AM05 run on cubic perovskite SrTiO3, -4.5% biaxial strain in the (111) plane finished: hole mass (harmonic mean over directions) = 1.103 m_e
DFT (LDA) run on 3R-MoSe2 finished: hole mass (harmonic mean over directions) = 0.909 m_e [measured: MoSe2 (phase not stated): hole mass = 0.75 m_e (monolayer, spin-resolved, heavier of two spin-split valence bands)]
PBE+D3(BJ) run on rock salt SrSe finished: hole mass (harmonic mean over directions) = 0.420 m_e
AM05 run on BaCaHf2O6 (space group P4/mmm, tetragonal) (remark: doubtful) finished: hole mass (harmonic mean over directions) = 1.261 m_e
DFT-PBEsol run on SnGe7S2Se6 (space group Pm, monoclinic), +0.8% biaxial strain in the (001) plane finished: hole mass (harmonic mean over directions) = 0.535 m_e
RPBE run on MoO3 (space group Pna21, orthorhombic), +0.75% shear strain between [001] and [010] (remark: doubtful) finished: hole mass (harmonic mean over directions) = 3.553 m_e
PBEsol+U run on HfTiO4 (space group P-4m2, tetragonal) (remark: doubtful) finished: hole mass (harmonic mean over directions) = 1.169 m_e
DFT-PBE run on anti-K2NiF4-type Sr4P2O, +1.5% biaxial strain in the (001) plane finished: hole mass (harmonic mean over directions) = 0.567 m_e, energy relative to the unstrained cell = 3.961 meV/atom, mean in-plane stress, positive in tension = 1.584 GPa
rev-vdW-DF2 run on KSbO2 (space group R-3m) (remark: doubtful: the gap is so narrow that the bands may be inverted) finished: hole mass (harmonic mean over directions) = 2.086 m_e
DFT-PBE run on InAlN2 (space group Cm) (remark: doubtful) finished: hole mass (harmonic mean over directions) = 0.535 m_e
revTPSS run on SrCaSn2O6 (space group Fm-3m, cubic) finished: hole mass (harmonic mean over directions) = 0.983 m_e
DFT (LDA) run on theta-Al2O3, -1.5% biaxial strain in the (001) plane finished: hole mass (harmonic mean over directions) = 3.485 m_e, energy relative to the unstrained cell = 4.595 meV/atom, mean in-plane stress, positive in tension = -5.157 GPa
DFT-PBE run on ScCu2InO4 (space group P2/m), +0.5% biaxial strain in the (001) plane (remark: doubtful) finished: hole mass (harmonic mean over directions) = 4.040 m_e
DFT-PBEsol run on Pb3Hf2SnO9 (space group Pm, monoclinic) (remark: doubtful: it relaxed to a cell whose proportions differ from the given one's by over 8%) finished: hole mass (harmonic mean over directions) = 0.742 m_e
rSCAN run on Cs2KLiCl4 (space group P4mm, tetragonal) (remark: doubtful) finished: hole mass (harmonic mean over directions) = 1.825 m_e
DFT-PBE run on Sr2YNbO6 (space group P4/mmm, tetragonal) (remark: doubtful) finished: hole mass (harmonic mean over directions) = 0.685 m_e